Computed values

DFT (r2SCAN) run on N at the Σ5 (001) twist grain boundary in fcc Rh, most stable interstitial site, one solute atom per 0.72 nm² (remark: this method missed its lab check) finished: energy of the segregated solute minus that of the solute on an interstitial site in bulk Rh = -1.03 eV